DFT results

r2SCAN molecular dynamics predicts that the recoil ejection of SiCl from the surface of (100) face of silicon, 2×1 reconstructed and covered with one hydrogen per dimer atom, after 6.8 hydrogen atoms per square nanometer are swapped for chlorine (9.526 eV of recoil energy imparted along the outward normal to the entire SiCl moiety, attached via 3 Si–Si bonds with its Si lying 1.94 Å beneath the topmost atom, 1.18 nm² simulation cell, 0 K, single run) has a magnetization integrated over the atomic spheres of the SiCl at 120.21 fs of 0.16 μB and a magnetization integrated over the atomic spheres of the SiCl at 153.44 fs of 0.24 μB.